Simulation summary

formula  system  functional  remark  E_vac − E_CBM(bulk) averaged over both faces [eV]
freestanding (100)-oriented monoclinic HfO2 (P21/c) thin film with a thickness of 6 cation layers  clean film held at -1.5% biaxial lattice strain  one-shot HSE06 on r2SCAN+rVV10 orbitals and geometries  not checked against measurements; the k-mesh can miss a band edge  2.75